Task: estimate the GGA-PBEsol result for Mo3Pt5 in Pmm2 (+2.4% uniaxial strain along [100]).
Answer: electronic DOS in a window of about ±0.2 eV centered on the Fermi energy 0.878 states/eV per atom, total energy per atom referenced to zero strain 6.469 meV per atom and tension-positive uniaxial stress 5.848 GPa

Task: estimate the r²SCAN result for rhombohedral Ca3SiN3 in R-3 (remark: doubtful: two programs disagree under PBEsol).
Answer: electron band mass 1.53 mₑ

Task: estimate the PET-OMat-S (machine-learned potential) result for cubic YNi4Cd in F-43m (biaxially strained by -1% in the (001) plane).
Answer: volume 14.3 Å^3/atom

Task: estimate the GGA-PBEsol result for HgZn6Se7 in R3m (remark: without LO-TO splitting).
Answer: highest Γ-point phonon frequency 240 cm⁻¹